Compound	Space group	System	Method	Remark	Surface energy [J/m²]
hexagonal KFe2Ge3O8(OH)3	P63/m, #176	(11-20)-oriented surface	r2SCAN+U	-	1.04
monoclinic Co2Mn3SiO10(OH)2	Pm, #6	(20-1)-oriented surface	r2SCAN+rVV10	may be polar	1.57